Simulation summary

* the gas-phase dissociative ionization e⁻ + VI4 → VI3 + I⁺ + 2 e⁻: CCSD(T)//ωB97X-D3(BJ) (remark: not checked against measurements; some of this molecule's thresholds have a large triples correction; includes a large, rough spin-orbit shift) thermochemical onset at 0 K 12.27 eV
* gas-phase electron-impact dissociative ionization e + Ru(C₂H₄)(CO)₂ → Ru(CO)₂⁺ + C₂H₄ + 2e: PBE0-D3(BJ)//ωB97X-D3(BJ) (remark: not checked against measurements) thermochemical onset at 0 K 9.11 eV